DFT results

## ordered In0.5Al0.5P (No. 115), Au_In
r2SCAN meta-GGA results
remark: this charge state isn't settled
Bader charge of the Au atom (defect charge 0): -0.12 e